First-principles data

According to r²SCAN, SiO2 (P3121, #152) (α-quartz structure, in biaxial tension in (0001), equal strains in the plane, free along its normal) (remark: past the first instability in r2SCAN) has a relative volume change at 34% biaxial strain of 10.1 %, a relative volume change at 36% biaxial strain of 12.1 %, a relative volume change at 38% biaxial strain of 13.5 % and a relative volume change at 39% biaxial strain of 14.5 %.
According to rev-vdW-DF2//r2SCAN+rVV10, the reaction O-H* + In(NMe2)3 → O-In(NMe2)2* + HNMe2 (first ligand exchange) on hydroxylated rutile-phase SnO2(110) bearing 4.7 terminal and 4.7 bridging OH groups per nm² (1.29 nm² cell) (remark: r2SCAN+rVV10 missed its lab check on barriers; no saddle was found; sensitive to the slab's thickness) has an energetic span of the reaction path, desorption included (largest rise from any state to a later one) of 1.21 eV.
At the r²SCAN level, an O atom (neighbours Ga at 1.78 Å (which has 4 O), Ga at 1.79 Å (3 O); 2.83 Å from the defect) at interstitial H (charge -1; as H on metal; nearest metals Ga at 1.6 Å, Ga at 3.3 Å, Zn at 3.5 Å, Zn at 3.5 Å and Ga at 3.6 Å) in InGaZnO4 (amorphous, low density, 4.75 g/cm³) (remark: such values missed their lab check; a learned potential made the glass; usually not the lowest form at this charge; includes a lasting rearrangement of the glass; the sign means little, as η is near 1) shows a nuclear quadrupole coupling constant C_Q of ¹⁷O of 5.11 MHz and an EFG asymmetry parameter η of 0.93.
According to r²SCAN, oxygen vacancy (V_O) in amorphous indium gallium zinc oxide with In:Ga:Zn = 1:3:2 (168-atom sample no. 6) (remark: a learned potential made the glass; not checked against measurements) has an E_mean over all locally relaxed O sites − E_min (lowest found), charge state +2 of 1.84 eV and a SD of the energy distribution over all O sites, charge +2, each site only locally relaxed of 0.88 eV.